Formula; Space group; Case; Theory; Result
HfZnN₂(101̄1) surface; P3m1, #156; -; r2SCAN+rVV10; surface energy σ 1.8 J/m^2
SmPd5As; P4/mmm; (001) surface; the study of adsorption in BEEF-vdW (on RPBE's structures); "BEEF-vdW ensemble uncertainty in the O adsorption energy 0.14 eV; standard deviation σ_BEEF of the binding energy of adsorbed CO 0.19 eV; Bayesian error estimate (BEEF-vdW) for the difference in oxygen and CO adsorption energies 0.22 eV"
CuGd₃O₆; P1̄, #2; -; r2SCAN+rVV10; volume 13 Å3/atom
zinc-blende GaN; F-43m; -; r2SCAN+rVV10, for its lowest face; "specific surface energy 2.26 J/m^2; surface IP 5.97 eV"
PbCs₂Te₃; C2/m, #12; -; HSE06; calculated energy band gap 0.3 eV
ScInS3; Cmc21; -; r2SCAN; calculated direct band gap 2.18 eV
4H-SiC; -; Cd in an interstitial position (Cdᵢ); the study of a defect in DD-RSH-CAM (with r2SCAN's lattice and size correction); DD-RSH-CAM donor transition level below the conduction band minimum 1.23 eV
AlFe₃Y₂; R3̄m, #166; -; r2SCAN; "shear modulus G 56 GPa; tensile modulus 137 GPa"